Q: What does r2SCAN+D3(BJ) give for monoclinic C₆Cl₂N₂S₄ (No. 14) (P = 4 GPa)?
A: The longest center-to-vertex distance in the Cl coordination polyhedron is 1.702 Å and the (V − V_0)/V_0 is -15.01 %.